First-principles data

Cs2AuH5 [#107] / MS2 / effective mass of electrons 0.82 m_e
Cs2LiYI6 [#225], +2% uniaxial strain along [110], other dimensions held / TASK (remark: doubtful) / effective mass of electrons 1.31 m_e
KTaSe2 [#194] / WC / effective mass of electrons 0.65 m_e
C12F8N4S2 [#12] / rVV10 (remark: doubtful) / effective mass of electrons 1.92 m_e
N [#71], at 3 GPa / MS0 / effective mass of electrons 1.55 m_e
cubic ScPb2TaO6 [Fm-3m], at 6 GPa / AM05 / effective mass of electrons 0.26 m_e
rosiaite-type PbSb2O6, -4.5% biaxial strain in the (0001) plane / PBEsol / effective mass of electrons 0.35 m_e
TlSbF6 [#148] / PBEsol / effective mass of electrons 1.06 m_e
KHBr2 [#140] / r2SCAN / effective mass of electrons 0.36 m_e
Tl2SnF2Cl4 [#12] / r²SCAN+rVV10 / effective mass of electrons 0.79 m_e
Co4P4Se3S [#146] / HSEsol / effective mass of electrons 1.79 m_e
wurtzite ZnTe, +3% biaxial strain in the (11-20) plane / r2SCAN / effective mass of electrons 0.11 m_e; vs experiment: unstrained ZnTe (cubic (Td), F-43m): electron mass = 0.12 m_e (single crystal)
GeClI [#62] / optB88-vdW (remark: doubtful) / effective mass of electrons 0.43 m_e
CsAuSe2 [P4/mbm], at 0.5 GPa / AK13 / effective mass of electrons 0.86 m_e
NaGeBiTe3 [P3m1] / PBEsol / effective mass of electrons 0.16 m_e
SbCl5 [P21/c], at 3 GPa / rVV10 / effective mass of electrons 0.60 m_e
Pb4Sn3Se2Te5 [#160] / r2SCAN / effective mass of electrons 0.15 m_e
Sc2In3YN6 [#156] / HSE06 / effective mass of electrons 0.52 m_e
C4H6N2O4 [#2], at 2 GPa / TASK (remark: doubtful) / effective mass of electrons 4.24 m_e
C2H2N2Se [#62] / r²SCAN-L / effective mass of electrons 1.73 m_e
cubic perovskite RbCaH3, +1.6% biaxial strain in the (001) plane / AK13 (remark: doubtful) / effective mass of electrons 0.91 m_e
2H delafossite CuAlO2, +0.5% biaxial strain in the (10-10) plane / r²SCAN+D4 / effective mass of electrons 0.70 m_e
Na2HI [P4/mmm] / SCAN / effective mass of electrons 0.43 m_e
BeSb2 [P21/c], at 5 GPa / MS2 / effective mass of electrons 0.38 m_e
CsLuCdSe3 [#63] / r2SCAN / effective mass of electrons 0.26 m_e
EuI2 [#62] / HSE06 / effective mass of electrons 0.67 m_e
LaTaO4 [#88] / TASK / effective mass of electrons 2.42 m_e
C9H9ClO3 [#4], at 1 GPa / rVV10 (remark: doubtful: two programs disagree under rVV10) / effective mass of electrons 6.09 m_e
C3H9ClSi [#11], at 0.5 GPa / HSE06+D3 / effective mass of electrons 0.54 m_e
CHN5O3 [Cc] / r²SCAN+D3(BJ) (remark: doubtful) / effective mass of electrons 8.45 m_e
AuGaClBr3 [#1] / PBEsol / effective mass of electrons 0.48 m_e
KAlSe2 [I4/mcm], +2.4% biaxial strain in the (001) plane / HLE17 / effective mass of electrons 0.30 m_e